Ba2ZnO3 [Cmc21] by PBEsol -> speed of sound (shear waves, polycrystal) 2.075 km s⁻¹, Debye temperature derived from elastic moduli 265.4 K